DFT results

r2SCAN run on In1 Mg2 Sn2 [P4/mbm] finished: In 5s electron count per atom (filled states) = 1.5, band center ε_5s − E_F of occupied In states = -4.67 eV, In 5p electron count per atom (filled states) = 1.9, band center ε_5p − E_F of occupied In states = -3.24 eV, Sn 5s electron count per atom (filled states) = 1.6, band center ε_5s − E_F of occupied Sn states = -7.31 eV
r2SCAN run on Cs1 H5 O12 P3 Re1 [P-1] finished: P 3p electron count per atom (filled states) = 1.1, centre of gravity of the occupied P 3p states with respect to the top of the valence band = -7.42 eV, O 2p electron count per atom (filled states) = 5.0, centre of gravity of the occupied O 2p states with respect to the top of the valence band = -5.14 eV
r2SCAN run on Au1 Ca1 In1 Y1 [P4mm] finished: Y 4d electron count per atom (filled states) = 2.1, band center ε_4d − E_F of occupied Y states = -2.41 eV, Au 5d electron count per atom (filled states) = 9.7, band center ε_5d − E_F of occupied Au states = -4.85 eV, In 5s electron count per atom (filled states) = 1.4, band center ε_5s − E_F of occupied In states = -5.35 eV
r2SCAN run on B6 Ca1 Mn2 [Immm] finished: Mn 3d electron count per atom (filled states) = 5.7, band center ε_3d − E_F of occupied Mn states = -2.79 eV, B 2p electron count per atom (filled states) = 2.7, band center ε_2p − E_F of occupied B states = -4.82 eV
r²SCAN+rVV10 run on Ni(H2PO2)2·6H2O [C2/c] finished: O 2p electron count per atom (filled states) = 5.1, centre of gravity of the occupied O 2p states with respect to the top of the valence band = -4.11 eV
r2SCAN run on Cu1 La2 Si3 Zn4 [P-4m2] finished: Zn 3d electron count per atom (filled states) = 9.9, band center ε_3d − E_F of occupied Zn states = -7.89 eV, Si 3p electron count per atom (filled states) = 3.6, band center ε_3p − E_F of occupied Si states = -3.20 eV
r²SCAN+U run on VO2 [P-1] finished: V 3d electron count per atom (filled states) = 3.0, centre of gravity of the occupied V 3d states with respect to the top of the valence band = -3.60 eV, O 2p electron count per atom (filled states) = 4.8, centre of gravity of the occupied O 2p states with respect to the top of the valence band = -4.04 eV
r2SCAN run on Hf2 N1 Zr1 [Cmmm] finished: Hf 5d electron count per atom (filled states) = 2.9, band center ε_5d − E_F of occupied Hf states = -1.92 eV, Zr 4d electron count per atom (filled states) = 2.8, band center ε_4d − E_F of occupied Zr states = -1.52 eV, N 2p electron count per atom (filled states) = 4.1, band center ε_2p − E_F of occupied N states = -5.03 eV
r²SCAN+rVV10 run on La2 P1 Si1 [Cmcm] finished: La 5d electron count per atom (filled states) = 2.1, La 4f electron count per atom (filled states) = 0.1, band center ε_4f − E_F of occupied La states = -1.97 eV, Si 3p electron count per atom (filled states) = 2.8, band center ε_3p − E_F of occupied Si states = -2.58 eV, P 3p electron count per atom (filled states) = 3.8
r2SCAN run on Bi1 O7 Sr4 [P21] finished: Bi 6s electron count per atom (filled states) = 1.0, centre of gravity of the occupied Bi 6s states with respect to the top of the valence band = -7.97 eV, Bi 6p electron count per atom (filled states) = 1.1, centre of gravity of the occupied Bi 6p states with respect to the top of the valence band = -3.25 eV, O 2p electron count per atom (filled states) = 5.1, centre of gravity of the occupied O 2p states with respect to the top of the valence band = -1.26 eV
r2SCAN run on SrCdPF [P4/nmm] finished: Cd 4d electron count per atom (filled states) = 10, centre of gravity of the occupied Cd 4d states with respect to the top of the valence band = -8.83 eV, P 3p electron count per atom (filled states) = 4.7, centre of gravity of the occupied P 3p states with respect to the top of the valence band = -2.04 eV, F 2p electron count per atom (filled states) = 5.8, centre of gravity of the occupied F 2p states with respect to the top of the valence band = -5.84 eV
r²SCAN+rVV10 run on In2 Pm1 Tb1 Te4 [P2/m] finished: Pm 5d electron count per atom (filled states) = 2.0, Tb 5d electron count per atom (filled states) = 1.9, In 5s electron count per atom (filled states) = 1.9, band center ε_5s − E_F of occupied In states = -4.32 eV, In 5p electron count per atom (filled states) = 1.1, Te 5s electron count per atom (filled states) = 1.7